First-principles data

[r2SCAN] Co2GaSc5 (I4/mcm, No. 140): average Bader volume of Sc = 13.3 Å³, average Bader volume of Co = 25.2 Å³, average Bader volume of Ga = 33.8 Å³
[r2SCAN] CNbPV (P63mc, No. 186): average Bader volume of Nb = 11.8 Å³, average Bader volume of V = 8.5 Å³, average Bader volume of C = 11.4 Å³, average Bader volume of P = 17.7 Å³
[r2SCAN] AlNbV (Pnma, No. 62): average Bader volume of Nb = 17.9 Å³, average Bader volume of V = 14.1 Å³, average Bader volume of Al = 15.8 Å³
[r2SCAN+rVV10] AgRb2Se8U3 (Cm, No. 8): average Bader volume of Rb = 29.3 Å³, average Bader volume of Ag = 21.0 Å³, average Bader volume of U = 20.4 Å³, average Bader volume of Se = 37.3 Å³
[r2SCAN+U] BaCu3O12Pd4 (Im-3, No. 204): average Bader volume of Ba = 18.4 Å³, average Bader volume of Cu = 9.4 Å³, average Bader volume of Pd = 10.9 Å³, average Bader volume of O = 10.4 Å³
[r2SCAN] Ba4Pd2Ag5 (P2/m): average Bader volume of Ba = 28.5 Å³, average Bader volume of Pd = 27.3 Å³, average Bader volume of Ag = 31.5 Å³
[r2SCAN] yttrium scandate (YScO3) (P63cm, No. 185): average Bader volume of Y = 12.2 Å³, average Bader volume of Sc = 9.2 Å³, average Bader volume of O = 15.1 Å³
[r2SCAN] NiPd3Sb2 (Ibam, No. 72): average Bader volume of Ni = 11.7 Å³, average Bader volume of Pd = 17.4 Å³, average Bader volume of Sb = 19.7 Å³
[r2SCAN] Al2Au6Sn (C2/m, No. 12): average Bader volume of Au = 23.1 Å³, average Bader volume of Al = 6.8 Å³, average Bader volume of Sn = 18.3 Å³
[r2SCAN] Au3Cu4In (Pmma, No. 51): average Bader volume of Cu = 11.8 Å³, average Bader volume of Au = 18.8 Å³, average Bader volume of In = 15.9 Å³
[r2SCAN] AlAu2Cu (Fm-3m, No. 225): average Bader volume of Au = 21.5 Å³, average Bader volume of Cu = 11.1 Å³, average Bader volume of Al = 6.4 Å³
[r2SCAN] Ba16Nb5N19 (P-1): average Bader volume of Ba = 26.1 Å³, average Bader volume of Nb = 12.4 Å³, average Bader volume of N = 19.3 Å³
[r2SCAN] LiIO3 (P42/n): average Bader volume of Li = 3.1 Å³, average Bader volume of I = 18.2 Å³, average Bader volume of O = 17.3 Å³
[r2SCAN+rVV10] AgLiTe4Y2 (P2/m, No. 10): average Bader volume of Li = 4.3 Å³, average Bader volume of Ag = 20.8 Å³, average Bader volume of Y = 16.4 Å³, average Bader volume of Te = 42.8 Å³
[r2SCAN+U+rVV10] I6Sn2V (C2/m, No. 12): average Bader volume of Sn = 24.8 Å³, average Bader volume of V = 14.0 Å³, average Bader volume of I = 46.6 Å³
[r2SCAN] V4CrNi (P4/mmm): average Bader volume of V = 11.8 Å³, average Bader volume of Cr = 13.5 Å³, average Bader volume of Ni = 14.8 Å³
[r2SCAN+rVV10] CsC3N3Se3 (C2/c): average Bader volume of Cs = 36.9 Å³, average Bader volume of C = 11.1 Å³, average Bader volume of N = 21.5 Å³, average Bader volume of Se = 30.4 Å³
[r2SCAN] Ca2O6RhSb (P21/c, No. 14): average Bader volume of Ca = 11.2 Å³, average Bader volume of Rh = 12.0 Å³, average Bader volume of Sb = 8.9 Å³, average Bader volume of O = 12.4 Å³
[r2SCAN] Ba2InO6Te (Fm-3m, No. 225): average Bader volume of Ba = 22.6 Å³, average Bader volume of In = 11.6 Å³, average Bader volume of Te = 10.3 Å³, average Bader volume of O = 13.6 Å³
[r2SCAN+rVV10] C15H14O5 (P21, No. 4): average Bader volume of C = 9.5 Å³, average Bader volume of H = 6.5 Å³, average Bader volume of O = 15.7 Å³
[r2SCAN] Ba4Sr3In (P4/mmm): average Bader volume of Ba = 47.3 Å³, average Bader volume of Sr = 69.2 Å³, average Bader volume of In = 53.7 Å³
[r2SCAN+U+rVV10] CrF3In (C2/m, No. 12): average Bader volume of In = 25.1 Å³, average Bader volume of Cr = 11.0 Å³, average Bader volume of F = 13.5 Å³
[r2SCAN] NdZn (Pm-3m, No. 221): average Bader volume of Nd = 23.4 Å³, average Bader volume of Zn = 26.0 Å³
[r2SCAN+rVV10] AuSb2Sn3 (Immm, No. 71): average Bader volume of Au = 25.7 Å³, average Bader volume of Sn = 23.6 Å³, average Bader volume of Sb = 28.7 Å³
[r2SCAN] Al4Ca2MgPd3 (P-4m2, No. 115): average Bader volume of Ca = 14.2 Å³, average Bader volume of Mg = 7.0 Å³, average Bader volume of Pd = 33.4 Å³, average Bader volume of Al = 15.2 Å³
[r2SCAN] BaMg9Ag3 (C2/m): average Bader volume of Ba = 29.8 Å³, average Bader volume of Mg = 14.7 Å³, average Bader volume of Ag = 45.1 Å³
[r2SCAN] Mg2Zn (Pnma, No. 62): average Bader volume of Mg = 7.9 Å³, average Bader volume of Zn = 41.6 Å³
[r2SCAN] ThOs4P12 (Im-3): average Bader volume of Th = 19.7 Å³, average Bader volume of Os = 16.2 Å³, average Bader volume of P = 15.1 Å³
[r2SCAN] Ga3Ir2La3 (Cmcm, No. 63): average Bader volume of La = 23.2 Å³, average Bader volume of Ir = 26.5 Å³, average Bader volume of Ga = 20.6 Å³
[r2SCAN+rVV10] CoSe2Ta (P21/c, No. 14): average Bader volume of Co = 11.5 Å³, average Bader volume of Ta = 13.6 Å³, average Bader volume of Se = 26.3 Å³
[r2SCAN] Ru5Sc4Ti (P4/mmm, No. 123): average Bader volume of Sc = 9.9 Å³, average Bader volume of Ti = 9.5 Å³, average Bader volume of Ru = 21.9 Å³
[r2SCAN+rVV10] BiLa4SnTe2 (P2/m, No. 10): average Bader volume of La = 25.1 Å³, average Bader volume of Sn = 45.2 Å³, average Bader volume of Bi = 45.9 Å³, average Bader volume of Te = 44.5 Å³